Computed values

With r2SCAN meta-GGA, we obtain for Ge migration by the vacancy mechanism in RhAl (Pm-3m) (on Al's site, paired with a vacancy of Al) a net atomic charge of Ge from Bader analysis, lowest-energy state of 0.38 e, a magnetic moment of Ge in the lowest-energy state of 0 μB, a ground-state relaxation volume of -5.2 Å^3, a minimum Ge-Rh distance in the ground state of 2.52 Å and a minimum Ge-Al distance in the ground state of 3.01 Å. Calculations on germanium interstitial in amorphous AlN (0 charge state, average over supercells) with r2SCAN meta-GGA (remark: a learned potential made the glass) yield a Bader charge of Ge at the start of migration of -0.34 e, an initial-state total magnetic moment for migration of 0.0 μB, a d_NN(Ge) in the initial state of migration of 1.93 Å and a distortion energy of the amorphous matrix in the initial state of migration of 4.27 eV. With r2SCAN meta-GGA, we obtain for Al on Ga's site next to Ge on Ga's site in wurtzite GaN (P63mc) (charge +1, atom: Ge with 4 N at 1.88 to 1.89 Å, part of the defect) a ground-state partial charge on germanium from Bader analysis of 2.02 e. Calculations on vacancy-mediated migration of Ge in HfN (hafnium mononitride) (Fm-3m, cubic) (substituting for Hf, as a complex with a vacant Hf site) with r2SCAN meta-GGA yield a net atomic charge of Ge from Bader analysis, lowest-energy state of 1.08 e, a magnetic moment of Ge in the lowest-energy state of 0 μB, a ground-state relaxation volume of -0.4 Å^3 and a minimum Ge-N distance in the ground state of 2.06 Å.